Within r2SCAN+SOC, tetragonal strontium zinc platinum germanide SrZn2PtGe (space group I4mm) (on the lattice of SrMg2PtGe) is found to have a density of states within about 0.2 eV of the Fermi level of 0.460 states/eV per atom. monoclinic CaSbS2Br (space group C2/m) was studied in rev-vdW-DF2, where its formation energy equals -1.4 eV/atom.